DFT results

ordered Cs0.5Rb0.25K0.25CdP (C2/m, monoclinic) was studied in N12-SX (remark: doubtful: it includes the strain energy of another functional's geometry), where its energy of mixing from CsKCd2P2 and CsRbCd2P2 in the P-3m1 structure equals 2.328 meV/atom.